Computed values

InGaZnO$_{4}$ with an amorphous structure, Zn atom (bonded to 4 O; 2.71 Å from the defect) at an O vacancy holding two H (charge +2; as one H on metal and a hydroxyl; the missing O was bonded to 2 In, 1 Ga and 1 Zn; nearest metals In at 2.0 Å, Zn at 2.1 Å, Ga at 2.3 Å, In at 2.8 Å and Zn at 3.2 Å)
functional: r²SCAN
remark: not checked against measurements; a learned potential made the glass; without the cell's charged background, about 0.2 eV higher per unit of positive charge; with the core hole its sign may differ
initial-state Zn 1s core-level binding energy shift relative to the Zn average in the defect-free film: 0.21 eV
initial-state contribution to the Zn 1s binding energy shift, referenced to the same atom with no defect present: 0.29 eV